{"compound": "NaIn", "space_group": "Fd-3m", "method": "r²SCAN", "direction-averaged CLTE at 300 K (full QHA with r2SCAN) [10⁻⁶/K]": 41.7, "r²SCAN fraction of the positive part of CTE(300 K) compensated by modes with γ_i < 0 [%]": 0.0, "Young's modulus × (r2SCAN average linear CTE at 300 K)² [J/(m³ K²)]": 49.3}
{"compound": "Co₄BeGaSi₂", "space_group": "P4/mmm, #123", "method": "r²SCAN", "direction-averaged CLTE at 300 K (full QHA with r2SCAN) [10⁻⁶/K]": 10.2, "r²SCAN fraction of the positive part of CTE(300 K) compensated by modes with γ_i < 0 [%]": 0.0}
{"compound": "NaLi₄LuSi₂O₈", "space_group": "Pbcm, #57", "method": "r²SCAN", "direction-averaged CLTE at 300 K (full QHA with r2SCAN) [10⁻⁶/K]": 12.2, "r²SCAN fraction of the positive part of CTE(300 K) compensated by modes with γ_i < 0 [%]": 0.0, "absolute difference between the r2SCAN mean linear thermal expansion coefficient at 300 K and 17 × 10⁻⁶/K [10⁻⁶/K]": 5.5}
{"compound": "HoPd₂Pb", "space_group": "Fm3̄m, #225", "method": "r²SCAN", "direction-averaged CLTE at 300 K (full QHA with r2SCAN) [10⁻⁶/K]": 29.2, "r²SCAN fraction of the positive part of CTE(300 K) compensated by modes with γ_i < 0 [%]": 0.0}
{"compound": "CoNiBeSi", "space_group": "P4₂/mmc, #131", "method": "r²SCAN", "direction-averaged CLTE at 300 K (full QHA with r2SCAN) [10⁻⁶/K]": 9.9, "r²SCAN fraction of the positive part of CTE(300 K) compensated by modes with γ_i < 0 [%]": 0.0}
{"compound": "Na₃Tb(BO₃)₂", "space_group": "P2₁2₁2₁, #19", "method": "r²SCAN", "direction-averaged CLTE at 300 K (full QHA with r2SCAN) [10⁻⁶/K]": 6.7, "r²SCAN fraction of the positive part of CTE(300 K) compensated by modes with γ_i < 0 [%]": 36, "lowest axial thermal expansion coefficient α_min at 300 K from r²SCAN [10⁻⁶/K]": -41.0}
{"compound": "Zr3B4C", "space_group": "R-3m", "method": "r²SCAN", "direction-averaged CLTE at 300 K (full QHA with r2SCAN) [10⁻⁶/K]": 5.4, "r²SCAN percentage of the remaining modes' thermal expansion offset at 300 K by modes that stiffen with increasing volume [%]": 0.0}
{"compound": "CaLaTc4Si4", "space_group": "P4/mmm", "method": "r²SCAN", "direction-averaged CLTE at 300 K (full QHA with r2SCAN) [10⁻⁶/K]": 7.5, "r²SCAN percentage of the remaining modes' thermal expansion offset at 300 K by modes that stiffen with increasing volume [%]": 0.0}
{"compound": "YZn₄Al₄P₈", "space_group": "P3̄m1, #164", "method": "r²SCAN", "direction-averaged CLTE at 300 K (full QHA with r2SCAN) [10⁻⁶/K]": 7.0, "r²SCAN percentage of the remaining modes' thermal expansion offset at 300 K by modes that stiffen with increasing volume [%]": 13}
{"compound": "TmIr₃B₂", "space_group": "P6/mmm, #191", "method": "r²SCAN", "direction-averaged CLTE at 300 K (full QHA with r2SCAN) [10⁻⁶/K]": 10.2, "r²SCAN fraction of the positive part of CTE(300 K) compensated by modes with γ_i < 0 [%]": 0.0}
{"compound": "ordered Ba₀.₅Sr₀.₅", "space_group": "Pm3̄m, #221", "method": "r²SCAN", "direction-averaged CLTE at 300 K (full QHA with r2SCAN) [10⁻⁶/K]": 25.8, "r²SCAN percentage of the remaining modes' thermal expansion offset at 300 K by modes that stiffen with increasing volume [%]": 0.0}
{"compound": "BaZr(BO₃)₂", "space_group": "R3̄, #148", "method": "r2SCAN, fully quasi-harmonic", "direction-averaged CLTE at 300 K (full QHA with r2SCAN) [10⁻⁶/K]": 4.8}
{"compound": "LiMgPdSn-type MnFeCoSi", "method": "r²SCAN", "direction-averaged CLTE at 300 K (full QHA with r2SCAN) [10⁻⁶/K]": 9.3, "r²SCAN fraction of the positive part of CTE(300 K) compensated by modes with γ_i < 0 [%]": 0.0}
{"compound": "HgTl₃Bi", "space_group": "I4mm, #107", "method": "r2SCAN+rVV10", "direction-averaged CLTE at 300 K (full QHA with r2SCAN) [10⁻⁶/K]": 44.7, "r²SCAN percentage of the remaining modes' thermal expansion offset at 300 K by modes that stiffen with increasing volume [%]": 0.0}
{"compound": "KCuTe", "space_group": "P63/mmc", "method": "r2SCAN+rVV10", "direction-averaged CLTE at 300 K (full QHA with r2SCAN) [10⁻⁶/K]": 23.3, "r²SCAN fraction of the positive part of CTE(300 K) compensated by modes with γ_i < 0 [%]": 1, "adiabatic temperature rise per unit pressure at 300 K from dispersion-corrected r2SCAN [K/GPa]": 12.9}
{"compound": "KMgBO₃", "space_group": "P2₁3, #198", "method": "r²SCAN", "direction-averaged CLTE at 300 K (full QHA with r2SCAN) [10⁻⁶/K]": 18.7, "r²SCAN fraction of the positive part of CTE(300 K) compensated by modes with γ_i < 0 [%]": 0.0}
{"compound": "Y₃Au₃Sb₄", "space_group": "I4̄3d, #220", "method": "r²SCAN", "direction-averaged CLTE at 300 K (full QHA with r2SCAN) [10⁻⁶/K]": 14.5, "r²SCAN percentage of the remaining modes' thermal expansion offset at 300 K by modes that stiffen with increasing volume [%]": 0.0}
{"compound": "CuIn₃P₂S₂", "space_group": "P4̄m2, #115", "method": "r²SCAN", "direction-averaged CLTE at 300 K (full QHA with r2SCAN) [10⁻⁶/K]": 7.3, "lowest axial thermal expansion coefficient α_min at 300 K from r²SCAN [10⁻⁶/K]": 5.4}
{"compound": "Yb₂BeSi₂O₇", "space_group": "P4̄2₁m, #113", "method": "r²SCAN", "direction-averaged CLTE at 300 K (full QHA with r2SCAN) [10⁻⁶/K]": 8.2, "r²SCAN fraction of the positive part of CTE(300 K) compensated by modes with γ_i < 0 [%]": 0.0}
{"compound": "CaCd₃Ge₄P₈", "space_group": "P4̄, #81", "method": "r²SCAN", "direction-averaged CLTE at 300 K (full QHA with r2SCAN) [10⁻⁶/K]": 4.1, "r²SCAN fraction of the positive part of CTE(300 K) compensated by modes with γ_i < 0 [%]": 34, "lowest axial thermal expansion coefficient α_min at 300 K from r²SCAN [10⁻⁶/K]": -8.3}
{"compound": "CaBe2P2", "space_group": "P-3m1", "method": "r2SCAN, fully quasi-harmonic", "direction-averaged CLTE at 300 K (full QHA with r2SCAN) [10⁻⁶/K]": 10.9}
{"compound": "dolomite-type BaSn(BO₃)₂", "experiment": "linear thermal expansion coefficient 5.4 10⁻⁶/K (dolomite type, ceramic)", "method": "r2SCAN, fully quasi-harmonic", "direction-averaged CLTE at 300 K (full QHA with r2SCAN) [10⁻⁶/K]": 3.2}
{"compound": "aragonite-type NdBO₃", "method": "r²SCAN", "direction-averaged CLTE at 300 K (full QHA with r2SCAN) [10⁻⁶/K]": 12.7, "r²SCAN fraction of the positive part of CTE(300 K) compensated by modes with γ_i < 0 [%]": 0.0}
{"compound": "ErCo₃Si₂", "space_group": "Imma, #74", "method": "r²SCAN", "direction-averaged CLTE at 300 K (full QHA with r2SCAN) [10⁻⁶/K]": 8.2, "r²SCAN fraction of the positive part of CTE(300 K) compensated by modes with γ_i < 0 [%]": 0.0}
{"compound": "YIn₂", "space_group": "Imma, #74", "method": "r²SCAN", "direction-averaged CLTE at 300 K (full QHA with r2SCAN) [10⁻⁶/K]": 16.7, "r²SCAN fraction of the positive part of CTE(300 K) compensated by modes with γ_i < 0 [%]": 0.0}
{"compound": "Cu₂S", "space_group": "P4₃2₁2, #96", "method": "r²SCAN", "direction-averaged CLTE at 300 K (full QHA with r2SCAN) [10⁻⁶/K]": 22.1, "r²SCAN percentage of the remaining modes' thermal expansion offset at 300 K by modes that stiffen with increasing volume [%]": 0.0}
{"compound": "LaB₂C₂", "space_group": "P4/mbm, #127", "method": "r2SCAN, fully quasi-harmonic", "direction-averaged CLTE at 300 K (full QHA with r2SCAN) [10⁻⁶/K]": 5.3}
{"compound": "zinc-blende ZnSe", "space_group": "F-43m", "experiment": "linear thermal expansion coefficient 7.7 10⁻⁶/K (zincblende, 300 K)", "method": "r2SCAN+rVV10", "direction-averaged CLTE at 300 K (full QHA with r2SCAN) [10⁻⁶/K]": 7.5, "r²SCAN percentage of the remaining modes' thermal expansion offset at 300 K by modes that stiffen with increasing volume [%]": 19}
{"compound": "Mg3Pd2AuH3", "space_group": "Pmmm", "method": "r2SCAN, fully quasi-harmonic", "direction-averaged CLTE at 300 K (full QHA with r2SCAN) [10⁻⁶/K]": 27.1}
{"compound": "BaTb₂MgO₅", "space_group": "Immm, #71", "method": "r²SCAN", "direction-averaged CLTE at 300 K (full QHA with r2SCAN) [10⁻⁶/K]": 13.1, "r²SCAN fraction of the positive part of CTE(300 K) compensated by modes with γ_i < 0 [%]": 0.0}
{"compound": "Hf₄Al₃", "space_group": "P6/mmm, #191", "method": "r²SCAN", "direction-averaged CLTE at 300 K (full QHA with r2SCAN) [10⁻⁶/K]": 8.0, "r²SCAN percentage of the remaining modes' thermal expansion offset at 300 K by modes that stiffen with increasing volume [%]": 0.0}
{"compound": "ScZrN2", "space_group": "R-3m", "method": "r²SCAN", "direction-averaged CLTE at 300 K (full QHA with r2SCAN) [10⁻⁶/K]": 7.0, "r²SCAN percentage of the remaining modes' thermal expansion offset at 300 K by modes that stiffen with increasing volume [%]": 0.0}